Computed values

| Compound | Space group | Theory | Remark | Enthalpy of mixing ΔH_mix from the I4̄2m end members Mg₂CdZnSe₄ and Mg₂CdZnS₄ [meV atom⁻¹] |
|---|---|---|---|---|
| Mg2CdZnSe2S2 | C2 | PBEsol+U | doubtful: it includes the strain energy of another functional's geometry | 3.670 |